Calculated properties

NbAs [#109], free-standing 0.68 nm thick (112) film, 6 atomic layers, unlike faces with the top one Nb-terminated, with 3.2 H atoms/nm² adsorbed in an ordered layer on the top face, 300 K, current along [11-1] by RPBE on rescaled r2SCAN geometries (remark: not checked against measurements; functionals differ widely on its moments; very sensitive to the Fermi level) -> ballistic-limit G/W 0.912 G₀/nm, specific ballistic conductance Gb/A 0.103 ×10¹⁵ S/m², area-normalized ballistic conductance relative to bulk 3.24, σ/σ_bulk (same constant τ) 1.49, relative contribution of the majority spin channel to the total ballistic conductance 56 %, ballistic conductance relative to the clean film along the same crystal direction 0.777
monoclinic As2Se3 [#14], Au interstitial (Au_i) by r2SCAN+rVV10 with HSE06 band edges (remark: a lower state may be missing; spin-orbit coupling matters here, and is left out; less sure for a partly filled d or f shell; a charge may not be stable; an unsure finite-size correction) -> (3+/2+) thermodynamic transition level above the valence band edge 0.07 eV, (3+/2+) thermodynamic transition level below the conduction band edge 1.93 eV